Calculated properties

α-cristobalite SiO2(101) with 4.9 single silanols per nm², band of the twist of CH2 bonded to C and O (the lower in wavenumber of 2 such; one mode per cell) at the reacting site after the step O-HfCl3* + glycol → O-HfCl2(OCH2CH2OH)* + HCl (earlier: HfCl4 binds at O-H and loses Cl as HCl), 1.6 nm² cell
functional: PBEsol
remark: not checked against measurements; another conformer than in r2SCAN+rVV10; the product may have lower forms; rough, from few k-points
IR intensity per cell summed over both in-plane directions: 5.4 km/mol